DFT results

1. LaCrO4 (I41/amd), kelvin: 600: PBEsol+DMFT on the frontier bands at 600 K, paramagnetic paramagnetic band gap from DMFT on the frontier bands 2.4 eV, long-lived μ_loc (DMFT, frontier bands) 1 Bohr magnetons, instantaneous local magnetic moment along one axis from DMFT on the frontier bands 1 Bohr magnetons